Simulation summary

the reaction Ni(PF3)4(g) + 1/2 [AlI3]2(g) + 3/2 H2(g) → NiAl(s) + 4 PF3(g) + 3 HI(g) by rev-vdW-DF2 (remark: this method missed its lab check, putting depositions too far uphill) -> electronic reaction energy 3.81 eV, reaction free energy with each gas at 1 bar (200 °C) 0.48 eV, reaction free energy with each gas at 1 bar (300 °C) -0.13 eV, reaction free energy with each gas at 1 bar (400 °C) -0.74 eV
reaction Ir(CH2CHCHCH2)Cp(g) + 30/13 H2O(g) → Ir(s) + 10/13 CpH(g) + CH2CHCHCH2(g) + 15/13 CO2(g) + 5/2 H2(g) by RPBE//rev-vdW-DF2 (remark: this method missed its lab check, putting depositions too far uphill) -> electronic reaction energy 0.18 eV, reaction free energy with each gas at 1 bar (200 °C) -1.66 eV, reaction free energy with each gas at 1 bar (300 °C) -1.94 eV, reaction free energy with each gas at 1 bar (400 °C) -2.23 eV
net ALD reaction MoCl4(g) + 4/3 NH3(g) → Mo(s) + 4 HCl(g) + 2/3 N2(g) by optB88-vdW//rev-vdW-DF2 (remark: this method missed its lab check, putting depositions too far uphill) -> electronic reaction energy 1.83 eV, reaction free energy with each gas at 1 bar (200 °C) 0.12 eV, reaction free energy with each gas at 1 bar (300 °C) -0.15 eV, reaction free energy with each gas at 1 bar (400 °C) -0.43 eV
reaction Rh(acac)(cod)(g) + 53/2 N2O(g) → Rh(s) + 13 CO2(g) + 7 H2(g) + 53/2 N2(g) + 5/2 H2O(g), acac: acetylacetonate, cod: 1,5-cyclooctadiene by optB88-vdW//rev-vdW-DF2 (remark: this method missed its lab check, putting depositions too far uphill) -> electronic reaction energy -61.80 eV, reaction free energy with each gas at 1 bar (200 °C) -79.05 eV, reaction free energy with each gas at 1 bar (300 °C) -82.11 eV, reaction free energy with each gas at 1 bar (400 °C) -85.24 eV
net reaction RuO4(gas) + 8 HCOOH(gas) → Ru(solid) + 8 CO2(gas) + 4 H2(gas) + 4 H2O(gas) by rev-vdW-DF2 (remark: this method missed its lab check, putting depositions too far uphill) -> electronic reaction energy -6.28 eV, reaction free energy with each gas at 1 bar (200 °C) -11.03 eV, reaction free energy with each gas at 1 bar (300 °C) -11.85 eV, reaction free energy with each gas at 1 bar (400 °C) -12.68 eV
reaction Ni(dmap)2(g) + 3 SiH2I2(g) → NiSi2(s) + CH3N(CH3)CH2C(CH3)O(g) + CH3CHCH2(g) + CH3NCH2(g) + SiI2(g) + H2(g) + H2O(g) + 4 HI(g), dmap: 1-dimethylamino-2-propoxide by optB88-vdW//rev-vdW-DF2 (remark: this method missed its lab check, putting depositions too far uphill) -> electronic reaction energy 4.49 eV, reaction free energy with each gas at 1 bar (200 °C) -0.62 eV, reaction free energy with each gas at 1 bar (300 °C) -1.57 eV, reaction free energy with each gas at 1 bar (400 °C) -2.52 eV
reaction Ir(EtCp)(cod)(g) + Al(CH3CH(CH2)CH3)3(g) → IrAl(s) + cyclo[C(CCH2)CHCHCHCH](g) + 1/2 CH2CHCCH(g) + 6 CH3CCH(g) + 8 H2(g), cod: 1,5-cyclooctadiene by r2SCAN+rVV10//rev-vdW-DF2 (remark: this method missed its lab check, putting depositions too far uphill) -> electronic reaction energy 19.00 eV, reaction free energy with each gas at 1 bar (200 °C) 6.78 eV, reaction free energy with each gas at 1 bar (300 °C) 4.71 eV, reaction free energy with each gas at 1 bar (400 °C) 2.63 eV
the reaction Ta((CH3)3CN)(N(CH3)2)3(g) → Ta(s) + CH3C(CH2)CH3(g) + 3 CH3NCH2(g) + 2 H2(g) + 1/2 N2(g) by r2SCAN+rVV10//rev-vdW-DF2 (remark: this method missed its lab check, putting depositions too far uphill) -> electronic reaction energy 6.29 eV, reaction free energy with each gas at 1 bar (200 °C) 1.64 eV, reaction free energy with each gas at 1 bar (300 °C) 0.82 eV, reaction free energy with each gas at 1 bar (400 °C) 0.00 eV
the reaction NbCl5(g) + 13/12 Si3H8(g) → NbSi2(s) + 5/4 SiCl4(g) + 13/3 H2(g) by optB88-vdW//rev-vdW-DF2 (remark: this method missed its lab check, putting depositions too far uphill) -> electronic reaction energy -2.03 eV, reaction free energy with each gas at 1 bar (200 °C) -3.65 eV, reaction free energy with each gas at 1 bar (300 °C) -3.95 eV, reaction free energy with each gas at 1 bar (400 °C) -4.25 eV
reaction 3/2 Al(C2H5)3(g) + 1/2 [RhCl(CO)2]2(g) → RhAl(s) + 1/2 Al(C2H5)Cl2(g) + 2 C2H4(g) + 2 C2H6(g) + 2 CO(g) by rev-vdW-DF2 (remark: this method missed its lab check, putting depositions too far uphill) -> electronic reaction energy -1.40 eV, reaction free energy with each gas at 1 bar (200 °C) -4.37 eV, reaction free energy with each gas at 1 bar (300 °C) -4.94 eV, reaction free energy with each gas at 1 bar (400 °C) -5.50 eV
the reaction MoO2Cl2(g) + 5 SiH4(g) → MoSi2(s) + SiCl2(g) + 2 SiO(g) + 10 H2(g) by r2SCAN+rVV10//rev-vdW-DF2 (remark: this method missed its lab check, putting depositions too far uphill) -> electronic reaction energy 2.07 eV, reaction free energy with each gas at 1 bar (200 °C) -2.19 eV, reaction free energy with each gas at 1 bar (300 °C) -2.99 eV, reaction free energy with each gas at 1 bar (400 °C) -3.81 eV
the reaction WOCl4(g) + 4 SiH3N(CH3)2(g) → WSi2(s) + 3 CH3NCH2(g) + 2 SiCl2(g) + HCN(g) + CO(g) + 10 H2(g) by rev-vdW-DF2 (remark: this method missed its lab check, putting depositions too far uphill) -> electronic reaction energy 8.38 eV, reaction free energy with each gas at 1 bar (200 °C) -0.48 eV, reaction free energy with each gas at 1 bar (300 °C) -2.01 eV, reaction free energy with each gas at 1 bar (400 °C) -3.56 eV
reaction 2 IrSi(s) + SiH2I2(g) → 1/2 Ir4Si5(s) + 1/2 SiI4(g) + H2(g) by r2SCAN+rVV10//rev-vdW-DF2 (remark: not checked against measurements) -> electronic reaction energy -0.35 eV, reaction free energy with each gas at 1 bar (200 °C) -0.48 eV, reaction free energy with each gas at 1 bar (300 °C) -0.50 eV, reaction free energy with each gas at 1 bar (400 °C) -0.52 eV
reaction Co(Me-amd)2(g) + 3/2 Al(CH3)2Cl(g) → CoAl(s) + 1/2 AlCl3(g) + 2 CH3CN(g) + 5/2 C2H2(g) + 2 HCN(g) + 7 H2(g), Me-amd: N,N'-dimethylacetamidinate by rev-vdW-DF2 (remark: this method missed its lab check, putting depositions too far uphill) -> electronic reaction energy 10.92 eV, reaction free energy with each gas at 1 bar (200 °C) 2.13 eV, reaction free energy with each gas at 1 bar (300 °C) 0.67 eV, reaction free energy with each gas at 1 bar (400 °C) -0.81 eV
net ALD reaction Co(CH2CHCH2)(CO)3(g) + 1/2 H2(g) → Co(s) + 3 CO(g) + 3/2 C2H4(g) by rev-vdW-DF2 (remark: this method missed its lab check, putting depositions too far uphill) -> electronic reaction energy 2.74 eV, reaction free energy with each gas at 1 bar (200 °C) 0.46 eV, reaction free energy with each gas at 1 bar (300 °C) 0.02 eV, reaction free energy with each gas at 1 bar (400 °C) -0.42 eV
reaction Ti(N(CH3)2)2Cl2(g) + 3 SiH2I2(g) → TiSi2(s) + 2 CH3NCH2(g) + SiCl2(g) + 4 H2(g) + 6 I(g) by optB88-vdW//rev-vdW-DF2 (remark: this method missed its lab check, putting depositions too far uphill) -> electronic reaction energy 14.98 eV, reaction free energy with each gas at 1 bar (200 °C) 9.73 eV, reaction free energy with each gas at 1 bar (300 °C) 8.73 eV, reaction free energy with each gas at 1 bar (400 °C) 7.73 eV